First-principles data

K2GeBr6 (space group Fm-3m) / DFT-PBE / energy per atom referenced to the P4/mnc structure: 4.68 meV atom⁻¹